Simulation summary

Fe2GaO4 (space group Imma) | DFT-PBE | largest spin moment on one atom: 3.301 μB
CrI2 (chromium diiodide), 2D sheet | WC | largest spin moment on one atom: 3.686 μB
CdCr2O4 (cadmium dichromium tetraoxide) (space group Fd-3m, #227), in the unit cell of CoCr2O4 | DFT-PBEsol (remark: doubtful) | largest spin moment on one atom: 2.307 μB
RbCoZrF7 (space group Cmcm, #63) | PBE+U | largest spin moment on one atom: 2.800 μB